Calculated properties

Formula & Space group & System & Theory & Result & measured \\
\hline
Ni & Fm-3m & spins ferromagnetic & AM05 & density of states within about 0.4 eV of the Fermi level 1.519 states/eV per atom; spin polarisation near the Fermi level -67.89 %; largest spin moment on one atom 0.689 μB & Ni (fcc, Fm-3m): ordered moment 0.6 μB (for Ni, 0 K, neutron diffraction) \\
Cr$_2$MoO$_9$ & Cmmm, #65 & - & PET-OMAD-S (machine-learned potential) & lowest optical phonon at the zone centre (negative if imaginary) -525.8 cm⁻¹ & - \\